Computed values

[DFT-LDA] monoclinic HfSe12Zr3 [#8] (remark: doubtful: it includes the strain energy of another functional's geometry): energy of mixing from HfSe3 and ZrSe3 in the P21/m structure = 0.092 meV/atom